Relaxed structures from a DFT study of AlH(N(CH3)3) adsorbed on Al-terminated NiAl(100)

They can include metastable forms and reference structures, such as a clean host or a free molecule. Learned potentials proposed many of the starting structures, and made any amorphous part.

A slab (Al49C3H10NNi36), relaxed in rev-vdW-DF2 with the first 48 atoms held:
99
Lattice="10.3862 0 0 -3.9947 9.5872 0 0 0 27.5" pbc="T T F"
Al 1.997 0.4 6
Al 5.992 1.198 6
Al -0.399 1.997 6
Al 3.595 2.796 6
Al 7.59 3.595 6
Al 1.198 4.394 6
Al 5.193 5.193 6
Al -1.198 5.992 6
Al 2.796 6.791 6
Al 6.791 7.59 6
Al 0.399 8.389 6
Al 4.394 9.188 6
Ni 0 0 7.44
Ni 3.995 0.799 7.44
Ni 7.989 1.598 7.44
Ni 1.598 2.397 7.44
Ni 5.593 3.196 7.44
Ni -0.799 3.995 7.44
Ni 3.196 4.794 7.44
Ni 7.19 5.593 7.44
Ni 0.799 6.392 7.44
Ni 4.794 7.19 7.44
Ni -1.598 7.989 7.44
Ni 2.397 8.788 7.44
Al 1.997 0.4 8.881
Al 5.992 1.198 8.881
Al -0.399 1.997 8.881
Al 3.595 2.796 8.881
Al 7.59 3.595 8.881
Al 1.198 4.394 8.881
Al 5.193 5.193 8.881
Al -1.198 5.992 8.881
Al 2.796 6.791 8.881
Al 6.791 7.59 8.881
Al 0.399 8.389 8.881
Al 4.394 9.188 8.881
Ni 0 0 10.321
Ni 3.995 0.799 10.321
Ni 7.989 1.598 10.321
Ni 1.598 2.397 10.321
Ni 5.593 3.196 10.321
Ni -0.799 3.995 10.321
Ni 3.196 4.794 10.321
Ni 7.19 5.593 10.321
Ni 0.799 6.392 10.321
Ni 4.794 7.19 10.321
Ni -1.598 7.989 10.321
Ni 2.397 8.788 10.321
Al 7.612 3.595 11.744
Al 1.997 0.409 11.755
Al 6.002 1.185 11.771
Al -0.394 1.988 11.779
Al 3.592 2.801 11.761
Al 1.19 4.399 11.775
Al 5.185 5.209 11.774
Al -1.204 5.982 11.758
Al 2.788 6.804 11.777
Al 6.777 7.579 11.763
Al 0.408 8.394 11.752
Al 4.398 9.178 11.785
Ni 4 0.817 13.169
Ni 7.984 1.604 13.222
Ni 5.63 3.205 13.156
Ni 3.194 4.787 13.19
Ni 7.177 5.57 13.213
Ni 0.754 6.424 13.209
Ni -1.602 7.993 13.161
Ni -3.947 9.544 13.228
Ni 1.587 2.404 13.261
Ni -0.774 3.984 13.283
Ni 4.768 7.196 13.309
Ni 2.398 8.785 13.293
Al 2.04 0.381 14.615
Al -0.388 1.945 14.631
Al 3.575 2.791 14.629
Al 7.629 3.599 14.586
Al 1.211 4.433 14.643
Al -1.222 6.026 14.606
Al 2.743 6.763 14.634
Al 6.823 7.552 14.621
Al 0.355 8.412 14.614
Al 4.421 9.225 14.639
Al 5.954 1.17 14.672
Al 5.145 5.204 14.678
Al 5.571 3.186 16.297
H 7.328 3.552 16.281
H 6.307 1.144 18.407
H 7.62 2.351 18.4
N 5.663 3.159 18.367
H 3.99 1.867 18.479
H 3.599 3.606 18.52
H 7.09 4.721 18.454
H 5.389 5.254 18.501
C 6.625 2.118 18.803
C 4.305 2.843 18.873
C 6.095 4.492 18.857
H 6.669 2.079 19.905
H 4.31 2.818 19.976
H 6.129 4.497 19.96

A slab (Al49C3H10NNi36), relaxed in rev-vdW-DF2 with the first 48 atoms held:
99
Lattice="10.3862 0 0 -3.9947 9.5872 0 0 0 27.5" pbc="T T F"
Al 1.997 0.4 6
Al 5.992 1.198 6
Al -0.399 1.997 6
Al 3.595 2.796 6
Al 7.59 3.595 6
Al 1.198 4.394 6
Al 5.193 5.193 6
Al -1.198 5.992 6
Al 2.796 6.791 6
Al 6.791 7.59 6
Al 0.399 8.389 6
Al 4.394 9.188 6
Ni 0 0 7.44
Ni 3.995 0.799 7.44
Ni 7.989 1.598 7.44
Ni 1.598 2.397 7.44
Ni 5.593 3.196 7.44
Ni -0.799 3.995 7.44
Ni 3.196 4.794 7.44
Ni 7.19 5.593 7.44
Ni 0.799 6.392 7.44
Ni 4.794 7.19 7.44
Ni -1.598 7.989 7.44
Ni 2.397 8.788 7.44
Al 1.997 0.4 8.881
Al 5.992 1.198 8.881
Al -0.399 1.997 8.881
Al 3.595 2.796 8.881
Al 7.59 3.595 8.881
Al 1.198 4.394 8.881
Al 5.193 5.193 8.881
Al -1.198 5.992 8.881
Al 2.796 6.791 8.881
Al 6.791 7.59 8.881
Al 0.399 8.389 8.881
Al 4.394 9.188 8.881
Ni 0 0 10.321
Ni 3.995 0.799 10.321
Ni 7.989 1.598 10.321
Ni 1.598 2.397 10.321
Ni 5.593 3.196 10.321
Ni -0.799 3.995 10.321
Ni 3.196 4.794 10.321
Ni 7.19 5.593 10.321
Ni 0.799 6.392 10.321
Ni 4.794 7.19 10.321
Ni -1.598 7.989 10.321
Ni 2.397 8.788 10.321
Al 1.221 4.394 11.744
Al 2.001 0.391 11.786
Al 5.992 1.208 11.755
Al -0.39 1.983 11.771
Al 3.6 2.787 11.779
Al 7.586 3.6 11.761
Al 5.184 5.198 11.775
Al -1.206 6.008 11.775
Al 2.791 6.782 11.758
Al 6.783 7.604 11.777
Al 0.386 8.379 11.763
Al 4.402 9.193 11.752
Ni 4.042 0.756 13.228
Ni 7.995 1.615 13.17
Ni 1.591 2.404 13.223
Ni -0.762 4.002 13.156
Ni 7.189 5.587 13.189
Ni 0.787 6.371 13.211
Ni 4.749 7.223 13.208
Ni 2.393 8.792 13.16
Ni 5.581 3.203 13.261
Ni 3.221 4.784 13.283
Ni -1.623 7.996 13.308
Ni -3.993 9.584 13.295
Al 2.024 0.437 14.639
Al 6.034 1.18 14.614
Al 3.606 2.745 14.631
Al 7.569 3.591 14.628
Al 1.237 4.4 14.586
Al 5.205 5.232 14.643
Al 2.773 6.826 14.607
Al 6.738 7.562 14.634
Al 0.432 8.352 14.621
Al 4.349 9.211 14.613
Al -0.439 1.97 14.674
Al -1.246 6.005 14.675
Al -0.823 3.994 16.296
H 0.938 4.338 16.281
H 1.135 3.08 18.448
N -0.75 4.04 18.367
H 0.797 5.485 18.417
H -0.856 6.153 18.415
H -0.27 1.982 18.491
H 7.862 2.893 18.508
H 7.615 4.658 18.48
C -0.218 5.352 18.812
C 0.123 2.943 18.851
C 8.253 3.853 18.869
H -0.198 5.397 19.915
H 0.158 2.945 19.954
H 8.247 3.87 19.972
